monoclinic NbMoSi$_4$ [No. 12], at 6 GPa by MS0 → calculated band-gap energy 0.00 eV